Computed values

the neodymium manganese germanide NdMnGe (P4/nmm) was studied in DFT-r2SCAN (remark: 4f moments left out), where its magnetic moment equals 0.00 μB per atom.